Calculated properties

Ag6Al [No. 148] by LDA (remark: doubtful: it includes the strain energy of another functional's geometry) => formation energy per atom -0.04 eV atom⁻¹
RaSnF6(11-20) [No. 148], 11.3 Å thin film by TASK => IP 9.67 eV
Pt2Al3 [P-3m1], V substituting for Al (11-fold site), 1 in 27 by mBEEF => substitutional energy 1.49 eV
InBi [No. 64] by HLE17 => near-Fermi-level density of states (DOS, window half-width ≈ 0.4 eV) 0.559 states/eV per atom